{"formula": "Zr₂Ti₂In", "sg": "I4/mmm, tetragonal", "xc": "DFT (r2SCAN)", "magnetization M [μ_B/atom]": 0.0}
{"formula": "TlZnPuS₃", "sg": "Cmcm, orthorhombic", "xc": "r2SCAN+rVV10", "magnetization M [μ_B/atom]": 0.8}